Calculated properties

Calculations on tetragonal Ni₃Pt₄Cu (P4/mmm, No. 123) with DFT (LDA) yield a N(E) within ~0.2 eV of E_F of 1.511 states/eV per atom, a spin polarization near E_F of -25.76 %, a largest local magnetic moment (spin contribution) of 0.560 μ_B, a magnetocrystalline anisotropy energy (MAE, easy axis positive) of 0.231 meV atom⁻¹, a MAE density (easy axis if positive) of 2.935 MJ/m³ and an orbital magnetic moment of the most magnetic element of 0.001 μ_B. Calculations on orthorhombic FeTi₂Si₂ (Immm, No. 71) (+4.5% shear strain between [001] and [010]) with hybrid DFT (HSE06) yield a N(E) within ~0.2 eV of E_F of 0.478 states/eV per atom, a strain energy of 10.62 meV atom⁻¹ and a shear stress component of 5.654 GPa. Calculations on CoPt7 (Fm-3m) with DFT (LDA) (remark: doubtful) yield a N(E) within ~0.2 eV of E_F of 1.439 states/eV per atom. With DFT (r2SCAN), we obtain for tetragonal LiNbPt₂ (P4/mmm, No. 123) a N(E) within ~0.2 eV of E_F of 0.578 states/eV per atom. Calculations on cubic Ti₃Sn (Pm-3m, No. 221) (-1.2% biaxial strain in the (110) plane) with DFT (PBEsol) yield a N(E) within ~0.2 eV of E_F of 1.446 states/eV per atom, a strain energy of 3.844 meV atom⁻¹ and an average in-plane stress (tensile positive) of -2.975 GPa. Calculations on Ti2PdNiSi4 (Pm) with rev-vdW-DF2 yield a N(E) within ~0.2 eV of E_F of 0.411 states/eV per atom. With AM05, we obtain for Rh4InAl3 (P4/mmm) (-3% biaxial strain in the (001) plane, other dimensions held) a N(E) within ~0.2 eV of E_F of 0.295 states/eV per atom. With hybrid DFT (HSE06), we obtain for orthorhombic CaRuN₃ (Cmcm, No. 63) (on the lattice of CaFeN3) a N(E) within ~0.2 eV of E_F of 0.346 states/eV per atom. With DFT (PBEsol), we obtain for Hf2TaVSi4 (Pmm2) a N(E) within ~0.2 eV of E_F of 0.506 states/eV per atom. Calculations on LuAg2 (P6/mmm) (on the lattice of LuIn2) with mBEEF yield a N(E) within ~0.2 eV of E_F of 0.656 states/eV per atom and an average Fermi velocity of 6.097 10⁵ m/s. With OFR2, we obtain for hexagonal Ni₃C (trinickel carbide) (P6₃22, No. 182) a N(E) within ~0.2 eV of E_F of 0.648 states/eV per atom. With DFT (r2SCAN), we obtain for monoclinic Ca₄NiPd₃Zn₂ (C2, No. 5) a N(E) within ~0.2 eV of E_F of 0.413 states/eV per atom, a G_H of 28.20 GPa, a VRH-averaged elastic modulus E of 74.31 GPa, a Hill-averaged Poisson ratio of 0.318, a polycrystalline longitudinal sound velocity of 4.428 km s⁻¹ and a speed of sound (shear waves, polycrystal) of 2.290 km s⁻¹.